r²SCAN predicts that a neutral O vacancy (site 2 of 2) in BaSr7Ti8O24 (Pm-3m) (40-atom cell, from the pure elements) (remark: doubtful: the cells may be in different spin or electronic states, so their differences needn't come from the stated change) has a ΔE_f of 5.96 eV.

r²SCAN predicts that a neutral Hf vacancy (12-fold site) in Hf3Ni4Si4 (Immm) (33-atom cell, from the pure elements) has a ΔE_f of 4.19 eV.

vdW-DF-cx gives a neutral Ag self-interstitial in AgPbSeF (#129) (32-atom cell, from the pure elements) (remark: doubtful: it includes the strain energy of another functional's geometry) a ΔE_f of 2.17 eV.

vdW-DF2 predicts that a neutral interstitial O atom in palladium copper germanide (Pd6Cu2Ge) (#189) (27-atom cell, from the pure elements) (remark: doubtful: it includes the strain energy of another functional's geometry) has a ΔE_f of 0.77 eV.

r2SCAN+D3(BJ) predicts that a neutral Cu vacancy (6-fold site) in CaCu2Zn2 (I4/mmm) (30-atom cell, from the pure elements) has a ΔE_f of 0.58 eV.

PBEsol gives a neutral vacant Cl site in indium cadmium titanium chloride (InCdTiCl6) (#149) (27-atom cell, from the pure elements) a ΔE_f of 2.88 eV.

r2SCAN+SOC predicts that a neutral vacant B site in scandium iridium boride (Sc2Ir5B4) (#69) (33-atom cell, from the pure elements) (remark: doubtful: it includes the strain energy of another functional's geometry) has a ΔE_f of 1.04 eV.

PET-OMat-S (machine-learned potential) predicts that a neutral Zn vacancy in CaAu6Zn6 (P6/mmm) (39-atom cell, from the pure elements) has a ΔE_f of 0.79 eV.